Computed values

## monoclinic Cd2KCsSPo2 in Cm, No. 8, under biaxial strain of +3.6% in the (001) plane, other dimensions fixed
PBEsol results
E(ε) − E(0): 10.89 meV per atom
half-trace of the in-plane stress tensor (compression negative): 1.228 GPa

## rhombohedral ordered IrPTe0.75S0.25 in R3, No. 146, -3% biaxial strain parallel to (0001)
BLYP results
E(ε) − E(0): 27.43 meV per atom
half-trace of the in-plane stress tensor (compression negative): -7.943 GPa

## Al2GaB2P5 in Cm, +1.5% uniaxial strain along [010]
vdW-DF3-opt1 results
E(ε) − E(0): 1.900 meV per atom
applied uniaxial stress (σ > 0 for tension): 2.499 GPa

## beta-SrCN2, applied [11-20]–[0001] shear of +3.6%
BEEF-vdW results
E(ε) − E(0): 0.406 meV per atom
shearing stress (τ): 0.209 GPa

## rhombohedral SnLiAs in R-3m, No. 166, under biaxial strain of -3% in the (10-10) plane, other dimensions fixed
SOGGA results
E(ε) − E(0): 14.51 meV per atom
half-trace of the in-plane stress tensor (compression negative): -3.772 GPa

## rock-salt SrO in Fm-3m, No. 225, applied [001]–[110] shear of +2.4%
PET-OMAD-S (machine-learned potential) results
E(ε) − E(0): 1.579 meV per atom
shearing stress (τ): 1.250 GPa

## orthorhombic Pb2CdS3 in Immm, No. 71, -0.8% biaxial strain parallel to (001)
PBEsol results
E(ε) − E(0): 1.096 meV per atom
half-trace of the in-plane stress tensor (compression negative): -0.933 GPa

## trigonal ordered In0.125Ga0.875Se0.75S0.25 in P3m1, No. 156, uniaxial [11-20] strain of +2%
r2SCAN+D3(BJ)-ATM results
E(ε) − E(0): 2.677 meV per atom
applied uniaxial stress (σ > 0 for tension): 1.712 GPa

## tetragonal Ga4Ta4Sc3Hf in I4mm, No. 107, uniaxial [100] strain of -4.5%
r2SCAN results
remark: doubtful
E(ε) − E(0): 34.95 meV per atom

## triclinic ordered Sr0.5Ca0.5Sb2 in P-1, No. 2, -1% biaxial strain parallel to (001)
PET-OMat-S (machine-learned potential) results
E(ε) − E(0): 1.409 meV per atom
half-trace of the in-plane stress tensor (compression negative): -0.745 GPa

## CaO, -1% biaxial strain parallel to (110)
rigid-ion Morse (force field) results
E(ε) − E(0): 1.914 meV per atom
half-trace of the in-plane stress tensor (compression negative): -2.292 GPa

## trigonal ZnHg2Be3S6 in P3m1, No. 156, -1.2% biaxial strain parallel to (0001)
r2SCAN results
E(ε) − E(0): 2.302 meV per atom
half-trace of the in-plane stress tensor (compression negative): -1.676 GPa

## tetragonal ThCs2Br5I in I4mm, No. 107, uniaxial [100] strain of +1.6%
PBEsol results
E(ε) − E(0): 0.384 meV per atom
applied uniaxial stress (σ > 0 for tension): 0.185 GPa

## rock-salt SnSe in Fm-3m, No. 225, uniaxial [111] strain of -3%
LDA results
E(ε) − E(0): 3.775 meV per atom
applied uniaxial stress (σ > 0 for tension): -1.508 GPa

## rhombohedral In6Au2AgNi3 in R-3, No. 148, +4.5% biaxial strain parallel to (0001)
PET-MAD-S 1.6 (machine-learned potential) results
E(ε) − E(0): 30.32 meV per atom
half-trace of the in-plane stress tensor (compression negative): 5.140 GPa

## rhombohedral SnIn2ZnO6 in R3, No. 146, uniaxial [0001] strain of +2.4%
r2SCAN+rVV10 results
E(ε) − E(0): 3.639 meV per atom
applied uniaxial stress (σ > 0 for tension): 4.109 GPa